Simulation summary

| Compound | Symmetry | System | Theory | Remark | Result |
|---|---|---|---|---|---|
| NdDy3 | P63/mmc | (0001) surface | the study of a molecule's splitting in DFT (r2SCAN, on a path from the gas that only a learned potential relaxed) | on (0001) | Ea(H2(g) dissociative adsorption, r2SCAN) 0 eV |
| CaIrO3 | Pnma | (010) surface | DFT-r2SCAN | on the O side of (010), with the saddle 0.12 eV below the gas | Ea(H2(g) dissociative adsorption, r2SCAN) 0 eV |
| Cr3MnAl2 intermetallic | P4mm | (1 1 0)-oriented surface | DFT-r2SCAN | on (110), nearest to Cr | Ea(H2(g) dissociative adsorption, r2SCAN) 0.046 eV |
| NiCu6 intermetallic | R-3m | (10-17)-oriented surface | DFT-r2SCAN | on (10−17), with the saddle 0.49 eV below the gas | Ea(H2(g) dissociative adsorption, r2SCAN) 0 eV |
| TaFeB | P-62m | (11-21) surface | the study of a molecule's splitting in DFT (r2SCAN, on a path from the gas that only a learned potential relaxed) | on the FeB side of (11−21) | Ea(H2(g) dissociative adsorption, r2SCAN) 0 eV |
| orthorhombic cerium(III) vanadium(III) oxide(1 0 0) surface | - | - | DFT-r2SCAN | on (100), next to O and V | Ea(H2(g) dissociative adsorption, r2SCAN) 0.456 eV; energy of the H2 dissociation transition state with the r2SCAN functional 0.46 eV |
| barium strontium tungsten oxide (Ba2SrWO6) | C2/m | (1 1 0)-oriented surface | DFT-r2SCAN | on (110), with the saddle 0.09 eV below the gas | Ea(H2(g) dissociative adsorption, r2SCAN) 0 eV |
| Mg6GaSn2 intermetallic | P-62m | (10-10)-oriented surface | DFT-r2SCAN | on (10−10), next to Mg | Ea(H2(g) dissociative adsorption, r2SCAN) 0.78 eV; energy of the H2 dissociation transition state with the r2SCAN functional 0.78 eV; r2SCAN energy of H2 fragments coadsorbed on neighboring sites -0.59 eV |
| CaZnSi | P-6m2 | (0001) surface | DFT-r2SCAN | on (0001), with the saddle 0.01 eV below the gas | Ea(H2(g) dissociative adsorption, r2SCAN) 0 eV |
| Ti3Cr2Ge3 | P63/mcm | (0001) surface | DFT-r2SCAN | on (0001), next to Ti | Ea(H2(g) dissociative adsorption, r2SCAN) 0.005 eV |
| titanium indium oxide (Ti9In3O2) | C2/m | (0 0 1)-oriented surface | DFT-r2SCAN | on the O side of (001), with the saddle 0.14 eV below the gas | Ea(H2(g) dissociative adsorption, r2SCAN) 0 eV |
| niobium oxide (Nb4O5) | Cmmm | (0 1 0)-oriented surface | DFT-r2SCAN | on (010), next to Nb | Ea(H2(g) dissociative adsorption, r2SCAN) 0.769 eV; energy barrier for H2 dissociation from the molecularly adsorbed state (r²SCAN) 0.97 eV; energy of the H2 dissociation transition state with the r2SCAN functional 0.77 eV; r2SCAN energy of H2 fragments coadsorbed on neighboring sites 0.66 eV |
| CaAu6Bi2 intermetallic | P3m1 | (0001)-oriented surface | DFT-r2SCAN | on the Bi side of (0001), next to Au | Ea(H2(g) dissociative adsorption, r2SCAN) 0.763 eV; r2SCAN energy of H2 fragments coadsorbed on neighboring sites 0.57 eV; energy of the H2 dissociation transition state with the r2SCAN functional 0.76 eV |
| Y3Rh intermetallic | Pnma | (0 1 0)-oriented surface | DFT-r2SCAN | on (010), with the saddle 0.08 eV below the gas | Ea(H2(g) dissociative adsorption, r2SCAN) 0 eV |
| strontium calcium germanide (SrCaGe) | Pnma | (1 0 0)-oriented surface | DFT-r2SCAN | on (100), next to Ca, Ge and Sr | Ea(H2(g) dissociative adsorption, r2SCAN) 0.08 eV; energy of the H2 dissociation transition state with the r2SCAN functional 0.08 eV; r2SCAN energy of H2 fragments coadsorbed on neighboring sites -0.52 eV |
| copper indium telluride (Cu3InTe4) | I-42m | (1 0 2)-oriented surface | DFT-r2SCAN | on (102), nearest to Te | Ea(H2(g) dissociative adsorption, r2SCAN) 0.83 eV; energy of the H2 dissociation transition state with the r2SCAN functional 0.83 eV; r2SCAN energy of H2 fragments coadsorbed on neighboring sites 0.53 eV |